compound	symmetry	method	result
TaSr2RbO5	Immm	SevenNet-0 (machine-learned potential)	polycrystalline shear modulus in the Voigt-Reuss-Hill approximation 46.94 GPa; E_VRH 120.1 GPa; Poisson's ratio from the Hill-averaged bulk and shear moduli 0.279; longitudinal wave velocity of the polycrystalline aggregate 5.124 km/s; polycrystalline transverse sound velocity 2.838 km/s; elastic-constant Debye temperature T_D 369.6 K
Ta7NbC4	Pm	PET-OMat-S (machine-learned potential)	polycrystalline shear modulus in the Voigt-Reuss-Hill approximation 112.7 GPa; E_VRH 292.9 GPa; highest zone-center phonon frequency of the computed cell 648.6 cm^-1; Nb2C–Ta2C mixing energy (Pnma endmembers as reference) 2.617 meV per atom; Poisson's ratio from the Hill-averaged bulk and shear moduli 0.299; longitudinal wave velocity of the polycrystalline aggregate 5.312 km/s
Cu2NiCo	C2/m	PET-OMat-S (machine-learned potential)	polycrystalline shear modulus in the Voigt-Reuss-Hill approximation 58.36 GPa; E_VRH 156.9 GPa; highest zone-center phonon frequency of the computed cell 273.9 cm^-1; NiCu–CoCu mixing energy (Pmma endmembers as reference) 21.48 meV per atom; Poisson's ratio from the Hill-averaged bulk and shear moduli 0.344; longitudinal wave velocity of the polycrystalline aggregate 5.238 km/s
Bi2Te2S	C2/m	r2SCAN+D3(BJ)	polycrystalline shear modulus in the Voigt-Reuss-Hill approximation 18.99 GPa; E_VRH 47.26 GPa; Poisson's ratio from the Hill-averaged bulk and shear moduli 0.244